Crystal; Space group; Method; Remark; ΔEf [eV per atom]; measured
orthorhombic FeV3O4F4; Ama2, no. 40; PBE+U; -; -2.65; -
tetragonal CO2 (carbon dioxide); I-4m2, no. 119; GGA-PBE; -; -0.87; -
trigonal intermetallic Ni3Ag2Cu3Al4; P3m1, no. 156; MACE-MPA-0 (machine-learned potential); -; -0.24; -
orthorhombic intermetallic Lu2Zr3Al3; Amm2, no. 38; GGA-PBE; -; -0.12; -
orthorhombic CaLaVO4 (calcium lanthanum vanadium oxide); Aem2, no. 39; PBE+U; -; -3.26; -
Pb3HfTi2O9; Cm; MACE-MPA-0+D3(BJ) (machine-learned potential); -; -2.60; -
trigonal Sn2SSe3; P-3m1, no. 164; PBE+D3(BJ); -; -0.19; -
tetragonal ZrMoSe8 (zirconium molybdenum selenide); P422, no. 89; GGA-PBE; -; -0.54; -
orthorhombic intermetallic Ru3PtPdNi; Pmm2, no. 25; GGA-PBEsol; doubtful: it includes the strain energy of another functional's geometry; 0.19; -
cubic intermetallic Ba2NdIn; Fm-3m, no. 225; MACE-MPA-0 (machine-learned potential); -; 0.02; -
orthorhombic intermetallic Pt3Zn3AlSn; Amm2, no. 38; PET-OMAD-S (machine-learned potential); -; -0.41; -
hexagonal TaNbN2 (tantalum niobium nitride); P-62m, no. 189; r²SCAN; doubtful: it includes the strain energy of another functional's geometry; -1.37; -
tetragonal Al2InNP2; I-4m2, no. 119; DFT-LDA; -; -0.57; -
tetragonal PbCdF4 (lead cadmium fluoride); P4/mmm, no. 123; GGA-PBEsol; doubtful: it includes the strain energy of another functional's geometry; -2.21; -
orthorhombic Sn2ZrTiO6 (tin zirconium titanium oxide); Amm2, no. 38; PW91; doubtful: it includes the strain energy of another functional's geometry; -2.39; -
hexagonal Ho5Co18Ni3B4 (holmium cobalt nickel boride); P6/mmm, no. 191; GGA-PBE; -; -0.29; -
tetragonal dimolybdenum boride; I4/mcm, no. 140; revTPSS; doubtful: it includes the strain energy of another functional's geometry; -0.38; formation enthalpy -106.8 kJ/mol (tetragonal)
δ-Al3Ni2; P-3m1, no. 164; r²SCAN; -; -0.64; formation enthalpy -282.6 kJ/mol, or -0.5858 eV/atom (δ)
A15 SnZr3; -; WC; -; -0.42; -
tetragonal Sr2SnNbO6 (strontium tin niobium oxide); P4/mmm, no. 123; GGA-PBEsol; -; -2.61; -
orthorhombic Ag2AlGaSe4 (silver aluminum gallium selenide); Ama2, no. 40; SevenNet-l3i5 (machine-learned potential); -; -0.47; -
CaGd2Cu13Tl2; R-3m; PBE+U; -; -0.12; -
monoclinic intermetallic Pd2CuSn; P2_1/m, no. 11; PET-MAD-S 1.6 (machine-learned potential); -; -0.33; -
trigonal VTaTiC3 (vanadium tantalum titanium carbide); P3m1, no. 156; GGA-PBEsol; -; -0.71; -